At the DFT (PBEsol) level, GaNi6Si in P4/mmm, No. 123 shows a lattice constant a of 3.496 Å and a lattice constant c of 6.986 Å.
At the r2SCAN+D4 level, the (10-10) surface plane of F6Na2Th in P-62m, No. 189 (20.7 Å thin film) shows a calculated band gap of 7.21 eV.
At the DFT (PBE) level, Co2Fe2MnSi2V in P-4m2, No. 115 shows a density of states within about 0.4 eV of the Fermi level of 0.546 states/eV per atom, a spin polarisation near the Fermi level of 72.33 %, a largest spin moment on one atom of 2.839 μB and an energy of mixing from VFeCoSi and MnFeCoSi in the F-43m structure of -13.18 meV/atom.
According to DFT (PBEsol), Li2NbO6Ta in R3, No. 146 has a mean electronic relative permittivity of 5.381, a long-wavelength refractive index (mean over directions) of 2.320 and a birefringence (extraordinary less ordinary index) of 0.004.
At the DFT (PBE) level, CsCl-type GdZn shows a density of states within about 0.2 eV of the Fermi level of 0.994 states/eV per atom, a mean Fermi velocity of 3.271 10⁵ m/s, a spin polarisation near the Fermi level of 9.91 % and a largest spin moment on one atom of 6.943 μB.
At the DFT (r2SCAN) level, a sheet of PbBi2Te4 shows an electron affinity of 4.32 eV.
At the DFT (r2SCAN) level, C4Cs3KPt2 in P3m1, No. 156 shows a mean electron effective mass of 0.38 m_e.
According to r2SCAN+D3(BJ), the (110) surface of Li2AgCd in F-43m (11.4 Å film) (remark: doubtful: it includes the strain energy of another functional's geometry) has a surface energy of 1.00 J/m2.
According to BLYP, the (100) surface plane of B2FeNi in Pmn21, No. 31 (9.2 Å thin film) (remark: doubtful) has a calculated band gap of 0.00 eV.
According to hybrid DFT (HSE06), NbO5Ta in Pmn21, No. 31 has a calculated band gap of 3.53 eV.
According to HSE06+D3(BJ)-ATM, AlGaIn2O6 in Pm, No. 6 (remark: doubtful: it includes the strain energy of another functional's geometry) has an energy of mixing from InAlO3 and InGaO3 in the R3m structure of 0.184 meV/atom.
At the MACE-MPA-0 (machine-learned potential) level, AsIn4O10P in P1, No. 1 shows a volume of 13.6 Å³/atom.
As measured, bulk Sn (α) has a band gap of 0.0 eV (300 K, direct). At the DFT (PBEsol) level, the (0001) surface of hexagonal diamond Sn in P63/mmc (7.6 Å film, hydrogen-capped) shows a calculated band gap of 0.17 eV.
According to DFT (r2SCAN), a neutral vacant germanium site (VGe) in GeO6Si2 in C2, No. 5 (36-atom simulation cell) has a net spin moment of the cell of 4 μB and a largest spin moment on one atom of 0.689 μB.
At the r2SCAN+D3(BJ) level, Al substituting for Sn (site 1 of 2) in SnGe3 in Pmn21 (1 in 8) shows a substitution energy of -0.06 eV.
At the DFT (PBEsol) level, an antimony atom occupying a titanium lattice site (SbTi) in KLaO6Ti2 in P4/mmm, No. 123 (x_Sb = 12.5%) shows a lattice constant a of 3.910 Å, a lattice constant c of 7.821 Å, a mean distance from the doped site to its 6 nearest neighbours of 1.967 Å and a change in volume per atom of 1.458 %.
At the r2SCANh level, the (11-20) surface of delafossite CuInO2 in R-3m (6.6 Å film) shows a calculated band gap of 1.27 eV.
At the HSE06@PBE level, the (100) surface of ZrGe2SiO8 in Cmmm (9.3 Å film) shows a calculated smallest direct gap of 2.734 eV.
At the HSEsol level, a neutral vacant aluminum site (VAl) (site 4 of 7) in Al7As5P2 in R3m, No. 160 (56-atom simulation cell) (remark: doubtful: the moment doesn't fit the electron count, so bands are partly filled on this k-mesh) shows a calculated widest gap near the Fermi level of 0.745 eV, a calculated gap between filled and empty levels of 0.000 eV, a net spin moment of the cell of 1.5 μB and a largest spin moment on one atom of 0.337 μB.
At the DFT (PBE) level, a neutral native cadmium interstitial (Cd_i) in CdSSeZn in Cm, No. 8 (36 atoms per supercell, pure elements as reference) shows a formation energy of 2.28 eV.
According to r2SCAN+rVV10, the neutral hydrogen interstitial (H_i) in Cs2MnTe2 in C2/c, No. 15 (30-atom simulation cell) has a net spin moment of the cell of 1 μB and a largest spin moment on one atom of 4.347 μB.
According to DFT-LDA, the (100) surface plane of Ag2As2Sr in P4/nmm, No. 129 (4.4 Å thin film) has a work function of 4.29 eV.
According to DFT-LDA, a sheet of WCTe in Cmc21 (1 layer) (remark: doubtful: it includes the strain energy of another functional's geometry) has a formation energy of 0.57 eV/atom.
At the PET-OMAD-S (machine-learned potential) level, AgLiS in F-43m, No. 216 shows a longitudinal speed of sound in a polycrystal of 4.073 km/s, a transverse speed of sound in a polycrystal of 1.939 km/s and an elastic Debye temperature of 252.4 K.